First-principles data

1. (010)-oriented orthorhombic Mo2GeSi3 surface [No. 38], 4.6 Å thick layer: PET-MAD-S 1.6 (machine-learned potential) surface energy 1.97 J/m2
2. anatase HfO2 [I41/amd], (001) surface, 5.3 Å film: MACE-MPA-0 (machine-learned potential) surface energy 1.19 J/m2
3. (11-20)-oriented CuPt-ordered GaInSb2 surface, 6.7 Å thick layer: DFT-PBE (remark: doubtful: it includes the strain energy of another functional's geometry) surface energy 0.38 J/m2
4. (10-10)-oriented trigonal Ta2ZrC3 surface [No. 164], 8.3 Å thick layer: optB88-vdW (remark: doubtful: it includes the strain energy of another functional's geometry) surface energy 3.90 J/m2
5. (001)-oriented monoclinic FeMnGe2 surface [No. 4], 4.7 Å thick layer: PET-OMat-S (machine-learned potential) surface energy 1.04 J/m2
6. (110)-oriented chalcopyrite silver indium ditelluride surface, 9.1 Å thick layer: revTPSS (remark: doubtful: it includes the strain energy of another functional's geometry) surface energy 0.22 J/m2
7. (001)-oriented MnP-type palladium monosilicide surface [No. 62], 18.3 Å thick layer: DFT-PBE (remark: doubtful: it includes the strain energy of another functional's geometry) surface energy 1.52 J/m2
8. (11-20)-oriented rhombohedral Ru2ZrHfSb2 surface [No. 160], 8.8 Å thick layer: DFT-PBEsol surface energy 1.59 J/m2
9. (0001)-oriented hexagonal AuMg3 surface [No. 194], 8.5 Å thick layer: DFT-PBEsol (remark: doubtful: it includes the strain energy of another functional's geometry) surface energy 0.94 J/m2
10. (110)-oriented B1 tantalum monocarbide surface, 4.7 Å thick layer: PET-MAD-S 1.6 (machine-learned potential) surface energy 3.83 J/m2 [experiment: TaC (phase not stated): mean surface energy = 1.29 J/m² (1373 K)]
11. (11-20)-oriented 1T-rhodium ditelluride surface [No. 164], 9.8 Å thick layer: DFT-r2SCAN surface energy 0.83 J/m2
12. (10-10)-oriented hexagonal InMo3Se3 surface [No. 176], 15.2 Å thick layer: WC (remark: doubtful: it includes the strain energy of another functional's geometry) surface energy 0.08 J/m2